When the (0001) surface of hexagonal Mo3InTe3 (P6_3/m) (d_slab = 4.6 Å) is calculated with r2SCAN, the E_vac − E_F is 4.71 eV.